PBEsol run on La2NiGaSi2 (Imm2), compare: mixture finished: electronic band gap from the PBE functional revised for solids (PBEsol) = 0.00 eV